| Crystal | Symmetry | Case | Functional | Bader charge of N (ground state) [e] | Change in the Bader charge of N (from the perfect crystal) [e] |
|---|---|---|---|---|---|
| β-Si3N4 | P63/m | Sn on Si's site, charge 0, atom: N with 3 Si at 1.75 to 1.76 Å, 3.0 Å from the defect | r²SCAN | -2.31 | 0.00 |